Computed values

[r2SCAN+rVV10] wilkmanite (Ni3Se4) (C2/m): net magnetic moment = 0.06 μB/atom